Simulation summary

[DFT-PBEsol] Li2TlICl2 in I-42m: electron effective mass = 0.46 mₑ
[DFT-PBEsol] Ho2SbO2 in I4/mmm, tetragonal: heat of formation = -2.61 eV/atom
[r²SCAN+SOC] (001) ScNbGe surface in P4/nmm, tetragonal, film thickness 14.8 Å: density of states N(E) averaged over approximately E_F ± 0.2 eV = 0.866 states/eV per atom
[EV93] FeSi in Pm-3m, Ga substituting for Fe, 1 in 16: density of states N(E) averaged over approximately E_F ± 0.4 eV = 0.665 states/eV per atom
[SevenNet-0 (machine-learned potential)] AgC2S2O6F6 in P-1, triclinic, atomically thin sheet, 1-layer (remark: doubtful: it includes the strain energy of another functional's geometry): heat of formation = -1.24 eV/atom
[DFT-PBEsol] FeGa3 in P4_2/mnm, tetragonal, Cu dopant on a Ga site (3-fold site), site fraction 1/24 (remark: doubtful: the moment doesn't fit the electron count, so bands are partly filled on this k-mesh): net spin magnetisation per cell = 1.808 Bohr magnetons, largest single-site spin moment (m_max) = 0.913 Bohr magnetons
[HSE12s] Zr5TiN6 in C2/m, monoclinic, neutral Ti antisite on the Zr site (site 3 of 3), 36 atoms/cell: density of states N(E) averaged over approximately E_F ± 0.4 eV = 0.337 states/eV per atom
[LAK] SrAu4Sb in F-43m, neutral Sb-on-Au antisite, 24-atom cell: density of states N(E) averaged over approximately E_F ± 0.4 eV = 0.271 states/eV per atom
[DFT-PBEsol] kesterite Cu2ZnSnS4, Ni dopant on a Zn site, site fraction 1/4 (remark: doubtful): substitution energy E_sub = 1.05 eV
[SevenNet-0 (machine-learned potential)] AuCuSi in F-43m, cubic: compression modulus = 105 GPa
[DFT-HSE06] PbCd3S3Se in Cm, monoclinic: theoretical max. energy gap near E_F = 1.327 eV, theoretical energy gap between occupied and unoccupied states = 1.327 eV
[DFT-PBEsol] Pt3In4 in R-3m, rhombohedral, Mg dopant on an In site (7-fold site), site fraction 1/16: density of states N(E) averaged over approximately E_F ± 0.4 eV = 0.407 states/eV per atom
[HISS+SOC] (110) ordered Ba0.5Sr0.25Ca0.25 surface in P4mm, tetragonal, film thickness 6.8 Å: electron work function = 2.35 eV
[DFT (LDA)] ZrTe2 in R-3m, rhombohedral: theoretical VBM–CBM gap = 0.00 eV
[GFN1-xTB (tight binding)] SnGe3Si6 in I-4m2: theoretical energy gap between occupied and unoccupied states = 0.110 eV
[DFT-PBEsol] Sc4LiAg3Se8 in I-4: electron effective mass = 0.89 mₑ
[DFT-r2SCAN] Nb3V3CoRh in R3, rhombohedral: volume = 14.8 Å^3/atom
[mBEEF] (100) ordered Mg0.2Cd0.8S surface in I-4m2, tetragonal, film thickness 8.2 Å (remark: doubtful: it includes the strain energy of another functional's geometry): specific surface energy = 0.44 J/m^2
[AM05] SrLa3Au4 in P4/mmm: density of states N(E) averaged over approximately E_F ± 0.4 eV = 0.810 states/eV per atom
[DFT-PBEsol] BaSiS3 in C2/m, monoclinic: heat of formation = -1.38 eV/atom
[DFT-r2SCAN] Mg2SiO4 in Fddd, orthorhombic, Ga dopant on a Si site, site fraction 1/4: net spin magnetisation per cell = 1 Bohr magnetons, largest single-site spin moment (m_max) = 0.130 Bohr magnetons
[MS-PBEl] (100) KP surface in P2_12_12_1, orthorhombic, film thickness 6.0 Å: valence band maximum below the vacuum level = 2.56 eV
[DFT (LDA)] Ti5NbCN5 in P3m1, trigonal, neutral missing N atom (site 5 of 5), 48-atom supercell, referenced to the pure elements (remark: doubtful: it includes the strain energy of another functional's geometry): defect formation enthalpy ΔH_f = 3.40 eV
[DFT-r2SCAN] tausonite (SrTiO3), Te dopant on a Ti site, site fraction 1/7: substitution energy E_sub = 8.90 eV
[DFT-r2SCAN] (0001) CrSi2-type TaGe2 surface, film thickness 6.7 Å: specific surface energy = 1.93 J/m^2
[PET-OMAD-S (machine-learned potential)] ordered MgHfPt2Sb1.5As0.5 in C2, monoclinic: compression modulus = 113 GPa
[PET-OMat-S (machine-learned potential)] TaNb2Fe8Al in P3m1, neutral Nb vacancy (next to 3 Al, 12 Fe and 1 Ta), 36-atom cell, from the pure elements: defect formation enthalpy ΔH_f = 3.18 eV
[DFT-HSE06] CaFeB in P4/nmm, tetragonal, neutral interstitial Ca, 24-atom supercell, referenced to the pure elements (remark: doubtful: it includes the strain energy of another functional's geometry): defect formation enthalpy ΔH_f = 3.47 eV
[DFT-PBEsol] ordered Ge0.75Si0.25 in I-42d, tetragonal, neutral interstitial Si, 64 atoms/cell: theoretical max. energy gap near E_F = 0.291 eV, theoretical energy gap between occupied and unoccupied states = 0.000 eV
[HSEsol] (11-20) ordered Cd0.5Hg0.5Se0.5Te0.5 surface in R3m, rhombohedral, film thickness 6.7 Å: theoretical direct gap E_g,dir = 1.604 eV
[DFT-HSE06] ordered Hf0.5Ti1.5Mn in P4/mmm, tetragonal: theoretical VBM–CBM gap = 0.00 eV
[DFT (LDA)] (100) SrAu2Zn2 surface in P4/nmm, tetragonal, film thickness 9.0 Å: electron work function = 3.40 eV